Computed values

wurtzite GaN (P63mc) (+2.4% uniaxial strain along [1-100], other dimensions held) was studied in GFN1-xTB (tight binding), where its lowest optical phonon frequency at Γ (imaginary shown as negative) equals 96.72 cm^-1.
Within PBEsol, MgZn3O4 (P3m1) (-1% biaxial strain in the (0001) plane) is found to have a lowest optical phonon frequency at Γ (imaginary shown as negative) of 75.51 cm^-1.
Within r2SCAN+rVV10, ordered Ba0.5Ca0.5TiO3 (P4mm) is found to have a lowest optical phonon frequency at Γ (imaginary shown as negative) of 65.78 cm^-1.
L12 Cu3Pd (Pm-3m) was studied in r2SCAN+rVV10, where its lowest optical phonon frequency at Γ (imaginary shown as negative) equals 151.9 cm^-1.
YCuCl4 (P2/m) was studied in PBE+D3(BJ), where its lowest optical phonon frequency at Γ (imaginary shown as negative) equals -52.51 cm^-1.
AlPO4 (aluminum orthophosphate) (I-4) ((001)-plane biaxial strain: -2.25%, cell clamped out of plane) was studied in LDA, where its lowest optical phonon frequency at Γ (imaginary shown as negative) equals 151.4 cm^-1.
NaYAsBr (R3m) was studied in PET-OMAD-S (machine-learned potential), where its lowest optical phonon frequency at Γ (imaginary shown as negative) equals 73.73 cm^-1.
NbP (niobium phosphide) (P-6m2) (in the unit cell of MoP) was studied in PBE, where its lowest optical phonon frequency at Γ (imaginary shown as negative) equals 411.7 cm^-1.